Computed values

formula, method, remark, result
isolated Al(ads) at step B (triangular microfacet) of Zn(0001), transition-state theory on r2SCAN+rVV10, "this method missed its lab check on barriers; the adatom is metastable, as it's lower once it enters or rearranges the surface; probably depends on the cell's size; the prefactor is assumed, and may be tenfold off", rate per path of hopping on the terrace (25 °C) 8.7e+10 s⁻¹; rate per path of hopping on the terrace (100 °C) 1.9e+11 s⁻¹
"single chromium adatom at an A-type step, with its square microfacet, on Pd(111)", transition-state theory on r2SCAN+rVV10 with PBEsol's prefactor, "this method missed its lab check on barriers; the slab's magnetism may be an artefact; only a scale, as the barrier is under 3 kT", rate per path of hopping on the terrace (100 °C) 1.7e+11 s⁻¹; rate per path of hopping on the terrace (250 °C) 3.5e+11 s⁻¹; rate per path of hopping on the terrace (400 °C) 5.3e+11 s⁻¹
"single magnesium adatom at an A-type step, with its square microfacet, on Ag(111)", transition-state theory on PBEsol with r2SCAN+rVV10's prefactor, "the same calculation in r2SCAN+rVV10 missed its lab check on barriers; only a scale, as the barrier is under 3 kT", rate per path of hopping on the terrace (25 °C) 3.7e+11 s⁻¹; rate per path of hopping on the terrace (100 °C) 5.2e+11 s⁻¹; rate per path of hopping on the terrace (250 °C) 7.8e+11 s⁻¹; rate per path of hopping on the terrace (400 °C) 9.7e+11 s⁻¹
"single gold adatom at an A-type step, with its square microfacet, on Rh(111)", transition-state theory on PBEsol, "the same calculation in r2SCAN+rVV10 missed its lab check on barriers; only a scale, as the barrier is under 3 kT", rate per path of hopping on the terrace (400 °C) 1.1e+11 s⁻¹
a single Sn adatom at a close-packed step of Nb(110), transition-state theory on RPBE with PBEsol's prefactor, the same calculation in r2SCAN+rVV10 missed its lab check on barriers; the slab's magnetism may be an artefact, rate per path of hopping on the terrace (25 °C) 7.8e+08 s⁻¹; rate per path of hopping on the terrace (100 °C) 3.5e+09 s⁻¹; rate per path of hopping on the terrace (250 °C) 2e+10 s⁻¹; rate per path of hopping on the terrace (400 °C) 5.1e+10 s⁻¹
isolated Zr(ads) at step B (triangular microfacet) of Pt(111), transition-state theory on RPBE with PBEsol's prefactor, "the same calculation in r2SCAN+rVV10 missed its lab check on barriers; the adatom is metastable, as it's lower once it enters or rearranges the surface", rate per path of hopping on the terrace (25 °C) 4.7e+09 s⁻¹; rate per path of hopping on the terrace (100 °C) 1.7e+10 s⁻¹; rate per path of hopping on the terrace (250 °C) 7.2e+10 s⁻¹
isolated Ag(ads) at step B (triangular microfacet) of Os(0001), transition-state theory on RPBE with r2SCAN+rVV10's prefactor, "the same calculation in r2SCAN+rVV10 missed its lab check on barriers; only a scale, as the barrier is under 3 kT", rate per path of hopping on the terrace (25 °C) 7.7e+10 s⁻¹; rate per path of hopping on the terrace (100 °C) 1.3e+11 s⁻¹; rate per path of hopping on the terrace (250 °C) 2.5e+11 s⁻¹; rate per path of hopping on the terrace (400 °C) 3.6e+11 s⁻¹
"single tantalum adatom at an A-type step, with its square microfacet, on Ir(111)", transition-state theory on PBEsol with r2SCAN+rVV10's prefactor, the same calculation in r2SCAN+rVV10 missed its lab check on barriers, rate per path of hopping on the terrace (25 °C) 380 s⁻¹; rate per path of hopping on the terrace (100 °C) 36000 s⁻¹; rate per path of hopping on the terrace (250 °C) 6.4e+06 s⁻¹; rate per path of hopping on the terrace (400 °C) 1.1e+08 s⁻¹
isolated Ag(ads) at step B (triangular microfacet) of Re(0001), transition-state theory on r2SCAN+rVV10, "this method missed its lab check on barriers; only a scale, as the barrier is under 3 kT", rate per path of hopping on the terrace (100 °C) 7.7e+10 s⁻¹; rate per path of hopping on the terrace (250 °C) 1.7e+11 s⁻¹; rate per path of hopping on the terrace (400 °C) 2.7e+11 s⁻¹
a single Sb adatom at a close-packed step of W(110), transition-state theory on PBEsol with r2SCAN+rVV10's prefactor, the same calculation in r2SCAN+rVV10 missed its lab check on barriers, rate per path of hopping on the terrace (25 °C) 6.7 s⁻¹; rate per path of hopping on the terrace (100 °C) 1400 s⁻¹; rate per path of hopping on the terrace (250 °C) 580000 s⁻¹; rate per path of hopping on the terrace (400 °C) 1.7e+07 s⁻¹
"single indium adatom at an A-type step, with its square microfacet, on Cu(111)", transition-state theory on PBEsol with r2SCAN+rVV10's prefactor, "the same calculation in r2SCAN+rVV10 missed its lab check on barriers; only a scale, as the barrier is under 3 kT", rate per path of hopping on the terrace (25 °C) 2.5e+11 s⁻¹; rate per path of hopping on the terrace (100 °C) 3.2e+11 s⁻¹; rate per path of hopping on the terrace (250 °C) 4.3e+11 s⁻¹; rate per path of hopping on the terrace (400 °C) 5e+11 s⁻¹
isolated Au(ads) at step B (triangular microfacet) of Zr(0001), transition-state theory on r2SCAN+rVV10 with PBEsol's prefactor, this method missed its lab check on barriers; the slab's magnetism may be an artefact, rate per path of hopping on the terrace (25 °C) 4.5e+09 s⁻¹; rate per path of hopping on the terrace (100 °C) 1.4e+10 s⁻¹; rate per path of hopping on the terrace (250 °C) 5.2e+10 s⁻¹